Simulation summary

compound; space group; theory; r2SCAN high-frequency relative permittivity
elpasolite Cs2LiYBr6; -; r2SCAN; 3.17
scheelite-type BaMoO4; -; r2SCAN; 3.38
Ba3SiO3; I-42m; r2SCAN; 7.72
HgIBr; Pmmn; r2SCAN; 5.01